PBEsol predicts that Co2GeSi in P2_1 (under uniaxial strain of +1.2% in the [001] direction) has a lattice constant a of 4.464 Å, a lattice constant b of 4.459 Å, a lattice constant c of 9.066 Å, a density of 8.045 g/cm³, a mean distance to the nearest neighbour of 2.320 Å and a shortest distance from Si to its first shell of neighbours of 2.300 Å.